{"formula": "C6H18Cr2N12", "sg": "R-3", "case": "-1.6% uniaxial strain along [1-100]", "xc": "r²SCAN", "magnetic moment per atom [μB/atom]": 0.16}